Calculated properties

Within r2SCAN meta-GGA, an O atom (bonded to 1 In, 2 Ga and 1 Zn; 3.35 Å from the defect) at interstitial H (charge +1; as a hydroxyl; nearest metals Ga at 2.3 Å, In at 2.5 Å, In at 2.8 Å, In at 3.1 Å and Zn at 3.2 Å) in a-InGaZnO4 (cooling rate 3 K/ps) (remark: not checked against measurements; a learned potential made the glass; without the cell's charged background, about 0.2 eV higher per unit of positive charge; with the core hole its sign may differ) is found to have an initial-state O 1s core-level binding energy shift relative to the O average in the defect-free film of 0.89 eV and a defect-induced initial-state shift in the O 1s binding energy of the same atom of 0.12 eV.
Within r2SCAN meta-GGA, an O atom (bonded to 1 In, 1 Ga and 2 Zn; 3.03 Å from the defect) at an O vacancy (charge +2; the missing O was bonded to 1 Ga and 3 Zn; nearest metals Zn at 2.2 Å, Zn at 2.4 Å, Ga at 2.4 Å, Zn at 2.6 Å and Ga at 3.1 Å) in amorphous In-Ga-Zn oxide (In:Ga:Zn = 1:1:4) (remark: not checked against measurements; a learned potential made the glass; without the cell's charged background, about 0.2 eV higher per unit of positive charge; with the core hole its sign may differ) is found to have an initial-state O 1s core-level binding energy shift relative to the O average in the defect-free film of 0.39 eV and a defect-induced initial-state shift in the O 1s binding energy of the same atom of 0.28 eV.